First-principles data

PBE+D3(BJ) run on ordered In0.5Ga0.5S (R3m), In-site Pb, 1 of 7 replaced finished: substitution energy = 1.62 eV
MACE-MPA-0 (machine-learned potential) run on TiWN2 (P-6m2), Bi substituting for W, 1 in 9 finished: substitution energy = 5.71 eV
MACE-MPA-0 (machine-learned potential) run on AlInN4Sc2 (Pmm2), Al-site Sn, 1 of 4 replaced finished: substitution energy = 3.15 eV
PET-MAD-S 1.6 (machine-learned potential) run on ordered Ge0.25Si0.75 (R-3), Ge-site Sb, 1 of 8 replaced finished: substitution energy = 0.35 eV